Simulation summary

At the DFT-PBEsol level, InSc₂Mg [Fm-3m] shows a C44 of 71.60 GPa and a Poisson's ratio (Voigt–Reuss–Hill average) of 0.272.

According to DFT-PBEsol, Al₄NiSi [P4/mmm] has a cell volume per atom of 16 A^3/atom.